First-principles data

formula & system & functional & result \\
\hline
w-AlN & interstitial Si (Si$_\text{i}$), q = +2 & DFT-r2SCAN & Si–N distance to the 3 nearest N neighbors 1.79 Å; Si–Al distance to the 3 nearest Al neighbors 2.39 Å; 4th to 6th shortest Si–Al interatomic distance 2.42 Å \\
wurtzite GaN & Si substitutional on Ga (Si$_\text{Ga}$), q = +1 & DFT-PBEsol & Si–N distance to the 4 nearest N neighbors 1.79 Å; longitudinal force constant Φ$_{L}$(Si–N) for the 4 N atoms nearest to Si 10.9 eV/Å² \\